Calculated properties

compound & symmetry & case & theory & upper cut-off frequency enclosing 50% of the integrated spectral thermal conductivity κ(ω) [cm-1] & upper cut-off frequency enclosing 90% of the integrated spectral thermal conductivity κ(ω) [cm-1] \\
\hline
In2GeS4 & Pnma & at 600 K & r²SCAN & 36 & 96 \\
orthorhombic GaSnO(BO3) & Pnma & temperature: 600 K & r²SCAN & 54 & 208 \\